HISS run on tetragonal EuAu2Ge2(100) surface (I4/mmm), film thickness 8.8 Å finished: net spin moment = 1.41 μB per atom
WC run on trigonal SrCaNi3(11-20) surface (P3m1), film thickness 6.0 Å finished: net spin moment = 0.17 μB per atom
HSE06 run on trigonal PbMn2Cl6(11-20) surface (P-31m), film thickness 12.9 Å finished: net spin moment = 1.11 μB per atom
PBEsol+SOC run on rhombohedral NdAlH6 (R-3m) finished: net spin moment = 0.37 μB per atom
PBEsol run on tetragonal TiTa4Mn5(110) surface (P4/mmm), film thickness 8.5 Å finished: net spin moment = 0.30 μB per atom
HSE03 run on hexagonal NbCrP(10-10) surface (P-62m), film thickness 5.5 Å finished: net spin moment = 0.57 μB per atom
r²SCAN run on monoclinic BaAg2VSe2S2 (C2) finished: net spin moment = 0.13 μB per atom
TM run on hexagonal Co (P6/mmm) finished: net spin moment = 1.65 μB per atom; vs experimental value: Co (P63/mmc): saturation moment per atom = 1.72 μB (bulk)
PBEsol run on tetragonal EuCuOSe(100) surface (P4/nmm), film thickness 5.9 Å finished: net spin moment = 1.55 μB per atom
optPBE-vdW run on cubic Ni8N (Fm-3m) finished: net spin moment = 0.25 μB per atom
r²SCAN run on trigonal AgMnSe2(10-10) surface (P-3m1), film thickness 6.5 Å finished: net spin moment = 1.00 μB per atom
HSE06 run on tetragonal Ba2Ag2CoO2Se2(100) surface (I4/mmm), film thickness 8.1 Å (remark: doubtful: the cells may be in different spin or electronic states, so their differences needn't come from the stated change) finished: net spin moment = 0.22 μB per atom